First-principles data

Calculations on gaseous Sc(NEtMe)2(OH)⁺ (doublet, rearranged, cation of: bis(ethylmethylamido)(hydroxo)scandium) with ωB97X-D3(BJ) yield a Sc-N distance (min.) of 1.930 Å and a Sc–O interatomic distance of 1.842 Å.